* Ca2InTaO6 (P21/c): TASK calculated TASK lowest direct band gap minus fundamental band gap 0.19 eV
* tetragonal Ga2GeSe (I-42d): HSEsol calculated minimum direct band gap 1.23 eV, volumetric mass density 5.20 g/cm³, ΔE vs. competing phases 1 meV atom⁻¹